Calculated properties

TiPtGa(0001) in P63/mmc by DFT (r2SCAN) -> surface energy 1.40 J/m2
LiZrCu4(210) in F-43m by DFT (r2SCAN) -> surface energy 1.72 J/m2
double perovskite Ba2InNbO6(211) by r²SCAN+rVV10 -> surface energy 1.58 J/m2
LiCu2SbS4(213) in I-42m by DFT (r2SCAN) (remark: may be polar) -> surface energy 0.43 J/m2
MgB2C2(010) in Pnnm by r²SCAN+rVV10 (remark: may be polar) -> surface energy 1.99 J/m2
Pd6Se(101) in Pnma by DFT (r2SCAN) -> surface energy 1.12 J/m2
Ag16ZnB15Se32(103) in I-4 by DFT (r2SCAN) -> surface energy 0.31 J/m2
Cu2ZnSiTeSe3(011) in P1 by DFT (r2SCAN) -> surface energy 0.38 J/m2